Computed values

CuTi2O5 (C2/c) / r2SCAN shifted to the HSE06 gap / direct absorption edge (α = 1 μm⁻¹): 3.56 eV / calculated absorption onset relative to the band gap: 0.08 eV / direct absorption edge (α = 10 μm⁻¹): 4.09 eV / direct optical absorption coefficient α at λ = 589 nm: 0.00 per μm / ideal solar cell efficiency η (thickness L = 0.5 μm, direct absorption): 1.0 %
BiAlO3 (C2/c) / r2SCAN shifted to the HSE06 gap / direct absorption edge (α = 1 μm⁻¹): 3.51 eV / calculated absorption onset relative to the band gap: 0.08 eV / direct absorption edge (α = 10 μm⁻¹): 4.51 eV / direct optical absorption coefficient α at λ = 589 nm: 0.00 per μm / ideal solar cell efficiency η (thickness L = 0.5 μm, direct absorption): 1.1 %
Co2GeF8 (P-1) / r2SCAN+U shifted to the HSE06 gap / direct absorption edge (α = 1 μm⁻¹): 5.27 eV / calculated absorption onset relative to the band gap: 0.29 eV / direct absorption edge (α = 10 μm⁻¹): 7.09 eV / direct optical absorption coefficient α at λ = 589 nm: 0.00 per μm / ideal solar cell efficiency η (thickness L = 0.5 μm, direct absorption): 0.0 %
Tl3Zn2NiF9 (P-3m1) / r2SCAN+U shifted to the HSE06 gap / direct absorption edge (α = 1 μm⁻¹): 4.85 eV / calculated absorption onset relative to the band gap: 0.13 eV / direct absorption edge (α = 10 μm⁻¹): 5.69 eV / direct optical absorption coefficient α at λ = 589 nm: 0.00 per μm / ideal solar cell efficiency η (thickness L = 0.5 μm, direct absorption): 0.0 %
KMg4(PO4)3 (Pnnm) / r2SCAN shifted to the HSE06 gap / direct absorption edge (α = 1 μm⁻¹): 8.08 eV / calculated absorption onset relative to the band gap: 1.08 eV / direct absorption edge (α = 10 μm⁻¹): 8.72 eV / direct optical absorption coefficient α at λ = 589 nm: 0.00 per μm / ideal solar cell efficiency η (thickness L = 0.5 μm, direct absorption): 0.0 %
BSe (R-3m) / r2SCAN+rVV10 shifted to the HSE06 gap / direct absorption edge (α = 1 μm⁻¹): 3.94 eV / calculated absorption onset relative to the band gap: 1.29 eV / direct absorption edge (α = 10 μm⁻¹): 4.18 eV / direct optical absorption coefficient α at λ = 589 nm: 0.00 per μm / ideal solar cell efficiency η (thickness L = 0.5 μm, direct absorption): 0.0 %
Ag2Mo2O7 (C2/m) / r2SCAN shifted to the HSE06 gap / direct absorption edge (α = 1 μm⁻¹): 3.33 eV / calculated absorption onset relative to the band gap: 0.09 eV / direct absorption edge (α = 10 μm⁻¹): 3.45 eV / direct optical absorption coefficient α at λ = 589 nm: 0.00 per μm / ideal solar cell efficiency η (thickness L = 0.5 μm, direct absorption): 2.1 %
Ag2TiF6 (P42/mnm) / r2SCAN shifted to the HSE06 gap / direct absorption edge (α = 1 μm⁻¹): 4.23 eV / calculated absorption onset relative to the band gap: 0.01 eV / direct absorption edge (α = 10 μm⁻¹): 4.37 eV / direct optical absorption coefficient α at λ = 589 nm: 0.00 per μm / ideal solar cell efficiency η (thickness L = 0.5 μm, direct absorption): 0.0 %
KYZnBr6 (P-31c) / r2SCAN+rVV10 shifted to the HSE06 gap / direct absorption edge (α = 1 μm⁻¹): 4.80 eV / calculated absorption onset relative to the band gap: 0.03 eV / direct absorption edge (α = 10 μm⁻¹): 5.08 eV / direct optical absorption coefficient α at λ = 589 nm: 0.00 per μm / ideal solar cell efficiency η (thickness L = 0.5 μm, direct absorption): 0.0 %
LiCo(SO4)(OH) (P21/c) / r2SCAN+U shifted to the HSE06 gap / direct absorption edge (α = 1 μm⁻¹): 4.81 eV / calculated absorption onset relative to the band gap: 0.02 eV / direct absorption edge (α = 10 μm⁻¹): 7.29 eV / direct optical absorption coefficient α at λ = 589 nm: 0.00 per μm / ideal solar cell efficiency η (thickness L = 0.5 μm, direct absorption): 0.0 %
CsZn2SbBr8 (R-3) / r2SCAN+rVV10 shifted to the HSE06 gap / direct absorption edge (α = 1 μm⁻¹): 3.69 eV / calculated absorption onset relative to the band gap: 0.19 eV / direct absorption edge (α = 10 μm⁻¹): 3.81 eV / direct optical absorption coefficient α at λ = 589 nm: 0.00 per μm / ideal solar cell efficiency η (thickness L = 0.5 μm, direct absorption): 0.6 %
Be2TeS (I-42d) / r2SCAN shifted to the HSE06 gap / direct absorption edge (α = 1 μm⁻¹): 4.13 eV / calculated absorption onset relative to the band gap: 1.14 eV / direct absorption edge (α = 10 μm⁻¹): 4.72 eV / direct optical absorption coefficient α at λ = 589 nm: 0.00 per μm / ideal solar cell efficiency η (thickness L = 0.5 μm, direct absorption): 0.1 %
K4GeBr6 (P4/mnc) / r2SCAN+rVV10 shifted to the HSE06 gap / direct absorption edge (α = 1 μm⁻¹): 4.07 eV / calculated absorption onset relative to the band gap: 0.12 eV / direct absorption edge (α = 10 μm⁻¹): 4.10 eV / direct optical absorption coefficient α at λ = 589 nm: 0.00 per μm / ideal solar cell efficiency η (thickness L = 0.5 μm, direct absorption): 0.0 %
CaCr2(P2O7)2 (P1) / r2SCAN+U shifted to the HSE06 gap / direct absorption edge (α = 1 μm⁻¹): 4.81 eV / calculated absorption onset relative to the band gap: 0.40 eV / direct absorption edge (α = 10 μm⁻¹): 5.96 eV / direct optical absorption coefficient α at λ = 589 nm: 0.00 per μm / ideal solar cell efficiency η (thickness L = 0.5 μm, direct absorption): 0.0 %
RbCeF4 (Pnma) / r2SCAN+U shifted to the HSE06 gap / direct absorption edge (α = 1 μm⁻¹): 4.80 eV / calculated absorption onset relative to the band gap: 0.06 eV / direct absorption edge (α = 10 μm⁻¹): 9.16 eV / direct optical absorption coefficient α at λ = 589 nm: 0.00 per μm / ideal solar cell efficiency η (thickness L = 0.5 μm, direct absorption): 0.0 %
MnInF5 (Immm) / r2SCAN+U shifted to the HSE06 gap / direct absorption edge (α = 1 μm⁻¹): 5.14 eV / calculated absorption onset relative to the band gap: 1.07 eV / direct absorption edge (α = 10 μm⁻¹): 7.19 eV / direct optical absorption coefficient α at λ = 589 nm: 0.00 per μm / ideal solar cell efficiency η (thickness L = 0.5 μm, direct absorption): 0.0 %